Simulation summary

1. MnGa2WO8 (Cmmm), at 600 K: r²SCAN+U ω at 50% κ_ph accumulation (100 nm grains) 132 cm⁻¹, ω at 90% κ_ph accumulation (100 nm grains) 438 cm⁻¹
2. BaMnF5 (P212121): r²SCAN+U Ba a-axis RMS displacement at 298 K 0.114 angstrom, rms vibrational amplitude of Ba in the b direction at 298 K 0.104 angstrom, rms thermal displacement of Ba atoms parallel to c at 298 K 0.097 angstrom, Mn a-axis RMS displacement at 298 K 0.102 angstrom, rms vibrational amplitude of Mn in the b direction at 298 K 0.093 angstrom, rms thermal displacement of Mn atoms parallel to c at 298 K 0.086 angstrom
3. alpha-ZrI2: r²SCAN and r²SCAN+rVV10 ε_inf 13.5, ε_0 − ε_∞ 0.91, index of refraction 3.67, refractive index anisotropy (Δn) 2.786, sub-gap reflectivity R 0.327, electronic polarizability volume 18.6 Å³ per formula unit
4. Sc4Bi3Se (Cmmm): PBEsol + spin-orbit coupling EPC constant λ 0.30, relative contribution of the three lowest phonon branches to λ 13 %, T_c 0.00 K, anisotropic T_c 0.00 K, γ (with electron-phonon mass enhancement) 10 mJ/(K² mol of formula units), spin-summed Fermi-level DOS 0.41 per eV per atom